Simulation summary

a single Pt adatom at a B step (with a triangular microfacet) of Ag(111) by transition-state theory on r2SCAN+rVV10 (remark: this method missed its lab check on barriers; the adatom is metastable, as it's lower once it enters or rearranges the surface; the prefactor is assumed, and may be tenfold off; only a scale, as the barrier is under 3 kT) -> interlayer mass-transport rate per path, exchange mechanism, downward, at 25 °C 1.2e+12 s⁻¹, interlayer mass-transport rate per path, exchange mechanism, downward, at 100 °C 1.2e+12 s⁻¹, interlayer mass-transport rate per path, exchange mechanism, downward, at 250 °C 1.2e+12 s⁻¹, interlayer mass-transport rate per path, exchange mechanism, downward, at 400 °C 1.2e+12 s⁻¹